monoclinic Ta2GeSi3 [Cm], using the W2GeSi3 cell parameters by GGA-PBEsol => resistivity ρ at 300 K 9 μΩ-cm; vs observed: unstrained TaGe0.5Si1.5 (alloy, P6222): resistivity = 73 μΩ cm (298 K)
trigonal Ti2CN [P-3m1] by GGA-PBEsol => resistivity ρ at 300 K 22 μΩ-cm
orthorhombic BaMgAuGa2 intermetallic [Imm2] by r²SCAN => resistivity ρ at 300 K 31 μΩ-cm
SrCd2Ag3 [P6/mmm] by r²SCAN => resistivity ρ at 300 K 10 μΩ-cm
tetragonal TiHfGa6 intermetallic [P4/mmm] by GGA-PBEsol => resistivity ρ at 300 K 18 μΩ-cm
orthorhombic TaW2CN2 [Amm2] by GGA-PBEsol => resistivity ρ at 300 K 31 μΩ-cm
Ti2GaC [R-3m] by r²SCAN => resistivity ρ at 300 K 15 μΩ-cm
rhombohedral CaPdCuZn intermetallic [R3m] by GGA-PBEsol => resistivity ρ at 300 K 9 μΩ-cm